Computed values

C40 VSi2 (P6222), +1.5% shear strain between [11-20] and [1-100] | r²SCAN | mean distance to the nearest neighbour: 2.471 Å | shortest distance from V to its first shell of neighbours: 2.487 Å | longest distance from V to its first shell of neighbours: 2.669 Å
LiVF₆ (Fm-3m, cubic) | r²SCAN | theoretical band gap: 3.42 eV